| compound | space group | case | functional | substitution energy [eV] |
|---|---|---|---|---|
| trigonal Ba3SrNb2O9 | P-3m1 | substitutional Cs impurity at the Ba site (Cs_Ba) (12-fold site), 1 of 9 replaced | SevenNet-0+D3(BJ) (machine-learned potential) | 3.85 |
| trigonal HgZn5S6 | P3m1 | substitutional Bi impurity at the S site (Bi_S) (site 5 of 6), 1 of 24 replaced | r²SCAN+D3(BJ)-ATM | 3.83 |
| trigonal InGa7Te3Se5 | P3m1 | substitutional S impurity at the Se site (S_Se) (site 3 of 5), 1 of 15 replaced | HSE06+D3(BJ) | -0.19 |
| trigonal Hg2SeTe | P3m1 | substitutional I impurity at the Te site (I_Te) (site 1 of 3), 1 of 9 replaced | DFT (r2SCAN) | -0.10 |